First-principles data

Calculations on GaNb4Ni (110) (P4/mcc) (spin polarization neglected) with r2SCAN yield an E_surf of 2.63 J/m^2.
With r2SCAN, we obtain for NaVO2 (R-3m) a Wulff-averaged surface energy of 0.88 J/m^2, an area fraction of the dominant facet family in the Wulff shape of 94.7 %, an equilibrium crystal shape (ECS) flatness of 1, a degree of elongation of the equilibrium particle shape of 1.02 and an E_f of a 5 nm nanoparticle of -2.323 eV per atom.